Relaxed structures from a DFT study of a free-standing (001) film of 6 cation layers cut from polar orthorhombic (Pca21) ZrO2; polar axis c, at +3% biaxial strain, with 1 × (OH⁻ added on the positive face and H⁺ added on the negative face) per 28 Å² cell

They can include metastable forms, forms that only their symmetry keeps from distorting, and reference structures, such as a clean host or a free molecule. Many lattices were held, and may come from another functional. Learned potentials proposed many of the starting structures, and made any amorphous part.

A film (2 H, 25 O and 12 Zr atoms), relaxed in r2SCAN+rVV10:
39
Lattice="5.2141 0 0 0 5.4313 0 0 0 29.9" pbc="T T F"
H 3.393 0.114 7.049
O 2.448 5.324 7.023
O 4.777 0.805 8.121
O 0.611 3.408 8.559
Zr 1.285 5.332 8.61
Zr 4.078 2.554 8.809
O 2.412 1.402 9.637
O 2.921 4.13 9.684
O 4.752 2.104 10.638
O 0.47 4.919 10.701
Zr 1.415 3.002 10.946
Zr 3.774 0.198 11.058
O 2.363 1.497 12.179
O 2.769 4.178 12.204
O 0.378 3.388 12.897
O 4.682 0.672 12.978
Zr 1.28 5.257 13.442
Zr 3.798 2.56 13.478
O 2.323 1.257 14.702
O 2.72 3.972 14.681
O 4.753 2.054 15.346
O 0.297 4.741 15.303
Zr 3.739 0.195 15.897
Zr 1.341 2.912 15.935
O 2.637 4.32 17.136
O 2.392 1.562 17.232
O 4.781 0.684 17.768
O 0.303 3.427 17.8
Zr 1.29 5.267 18.406
Zr 3.895 2.456 18.499
O 2.702 3.916 19.573
O 2.336 1.167 19.716
O 4.834 1.919 20.326
O 0.207 4.605 20.358
Zr 1.473 2.886 20.859
Zr 3.585 5.417 20.921
O 2.576 4.171 22.054
O 2.497 1.525 22.19
H 2.899 2.066 22.877
